DFT results

1. amorphous SiO2 with 4.1 Si-CH3 per nm², O atom (in C3H6O2; bonded to C, and to Si of the surface) of reacted EtCOOH (turned into C4H9O2 (with CH3 from the slab, on Si)), coverage 0.69 per nm²: HSE06 ΔSCF on r2SCAN+rVV10 geometries (remark: its lab check passed, but had no case like this; one small patch, and a learned potential made the glass; other products may be lower) O 1s binding energy (referenced to the vacuum level of the adsorbate-free surface, calibrated to one measured line) 537.00 eV, O 1s binding energy shift relative to the substrate peak -0.27 eV